Relaxed structures from a DFT study of the reaction Ru(CH2CHCHCH2)(PhEt)* → Ru(CH2CHCHCH)(PhEt)* + H* on Ru(0001) precovered with 10.1 H per nm²

They can include metastable forms and reference structures, such as a clean host or a free molecule. Learned potentials proposed many of the starting structures, and made any amorphous part.

A slab (H16Ru100), relaxed in rev-vdW-DF2 with the first 50 atoms held:
116
Lattice="13.5531 0 0 -6.7765 11.7373 0 0 0 25" pbc="T T F"
Ru 0 1.565 6
Ru 2.711 1.565 6
Ru 5.421 1.565 6
Ru 8.132 1.565 6
Ru 10.842 1.565 6
Ru -1.355 3.912 6
Ru 1.355 3.912 6
Ru 4.066 3.912 6
Ru 6.777 3.912 6
Ru 9.487 3.912 6
Ru -2.711 6.26 6
Ru 0 6.26 6
Ru 2.711 6.26 6
Ru 5.421 6.26 6
Ru 8.132 6.26 6
Ru -4.066 8.607 6
Ru -1.355 8.607 6
Ru 1.355 8.607 6
Ru 4.066 8.607 6
Ru 6.776 8.607 6
Ru -5.421 10.955 6
Ru -2.711 10.955 6
Ru 0 10.955 6
Ru 2.711 10.955 6
Ru 5.421 10.955 6
Ru 1.355 0.782 8.138
Ru 4.066 0.782 8.138
Ru 6.777 0.782 8.138
Ru 9.487 0.782 8.138
Ru 12.198 0.782 8.138
Ru 0 3.13 8.138
Ru 2.711 3.13 8.138
Ru 5.421 3.13 8.138
Ru 8.132 3.13 8.138
Ru 10.843 3.13 8.138
Ru -1.355 5.477 8.138
Ru 1.355 5.477 8.138
Ru 4.066 5.477 8.138
Ru 6.777 5.477 8.138
Ru 9.487 5.477 8.138
Ru -2.711 7.825 8.138
Ru 0 7.825 8.138
Ru 2.711 7.825 8.138
Ru 5.421 7.825 8.138
Ru 8.132 7.825 8.138
Ru -4.066 10.172 8.138
Ru -1.355 10.172 8.138
Ru 1.355 10.172 8.138
Ru 4.066 10.172 8.138
Ru 6.777 10.172 8.138
Ru -0.004 1.569 10.261
Ru 2.709 1.566 10.263
Ru 5.425 1.563 10.262
Ru 8.134 1.565 10.254
Ru 10.843 1.559 10.257
Ru -1.353 3.91 10.262
Ru 1.356 3.914 10.262
Ru 4.068 3.911 10.263
Ru 6.777 3.911 10.272
Ru 9.493 3.911 10.267
Ru -2.707 6.259 10.267
Ru 0.004 6.259 10.259
Ru 2.709 6.261 10.261
Ru 5.422 6.26 10.271
Ru 8.132 6.257 10.27
Ru -4.062 8.605 10.27
Ru -1.352 8.604 10.268
Ru 1.355 8.609 10.261
Ru 4.063 8.607 10.272
Ru 6.776 8.608 10.274
Ru -5.419 10.956 10.259
Ru -2.708 10.957 10.267
Ru -0.002 10.952 10.253
Ru 2.71 10.958 10.255
Ru 5.42 10.957 10.256
Ru 9.5 0.793 12.32
Ru 12.185 0.787 12.349
Ru 2.715 3.139 12.325
Ru 10.845 3.103 12.34
Ru 1.357 5.46 12.325
Ru 1.35 0.799 12.364
Ru 4.045 0.821 12.366
Ru 6.795 0.788 12.36
Ru 0.015 3.147 12.352
Ru 5.388 3.124 12.37
Ru 8.151 3.101 12.366
Ru -1.319 5.455 12.363
Ru 4.032 5.46 12.366
Ru 6.774 5.472 12.394
Ru 9.495 5.455 12.394
Ru -2.708 7.824 12.393
Ru 0.026 7.793 12.369
Ru 2.689 7.794 12.367
Ru 5.42 7.825 12.393
Ru 8.13 7.822 12.395
Ru -4.081 10.185 12.387
Ru -1.339 10.18 12.39
Ru 1.372 10.181 12.358
Ru 4.07 10.211 12.359
Ru 6.762 10.186 12.357
H 2.694 0.036 13.435
H 5.442 0.015 13.406
H -0.008 1.589 13.424
H 6.801 2.309 13.421
H -2.681 4.652 13.414
H 5.375 4.67 13.424
H 8.148 4.668 13.423
H -4.06 7.039 13.429
H -1.314 7.017 13.422
H 4.02 7.021 13.427
H 6.774 7.041 13.438
H -5.426 9.414 13.424
H -2.706 9.401 13.418
H 0.025 9.401 13.407
H 2.699 9.434 13.409
H 5.408 9.448 13.427
